compound & space group & theory & result \\
\hline
Sc$_4$NiIn$_{12}$ & #229 & r2SCAN & mean net atomic charge of Sc from Bader analysis 1.39 e; mean net atomic charge of Ni from Bader analysis -0.55 e; mean net atomic charge of In from Bader analysis -0.42 e \\
CrFe$_4$Ir & #216 & r2SCAN & mean net atomic charge of Cr from Bader analysis 0.85 e; mean net atomic charge of Fe from Bader analysis 0.08 e; mean net atomic charge of Ir from Bader analysis -1.18 e \\
CuFe2S4 & R3m & r2SCAN & mean net atomic charge of Cu from Bader analysis 0.59 e; mean net atomic charge of Fe from Bader analysis 1.03 e; mean net atomic charge of S from Bader analysis -0.67 e \\
HfZrPd2 & Pmc21 & r2SCAN & mean net atomic charge of Hf from Bader analysis 1.63 e; mean net atomic charge of Zr from Bader analysis 1.61 e; mean net atomic charge of Pd from Bader analysis -1.62 e \\
SrLaAuSe$_3$ & #62 & r2SCAN+rVV10 & mean net atomic charge of Sr from Bader analysis 1.54 e; mean net atomic charge of La from Bader analysis 1.82 e; mean net atomic charge of Au from Bader analysis -0.26 e; mean net atomic charge of Se from Bader analysis -1.03 e \\
V5B2Sb & I4/mcm & r2SCAN & mean net atomic charge of V from Bader analysis 0.87 e; mean net atomic charge of B from Bader analysis -1.43 e; mean net atomic charge of Sb from Bader analysis -1.49 e \\
PrNi$_2$Si$_2$ & #139 & r2SCAN & mean net atomic charge of Pr from Bader analysis 1.56 e; mean net atomic charge of Ni from Bader analysis -0.53 e; mean net atomic charge of Si from Bader analysis -0.25 e \\
Rb$_2$EuF$_6$ & #164 & r2SCAN & mean net atomic charge of Rb from Bader analysis 0.92 e; mean net atomic charge of Eu from Bader analysis 2.42 e; mean net atomic charge of F from Bader analysis -0.71 e \\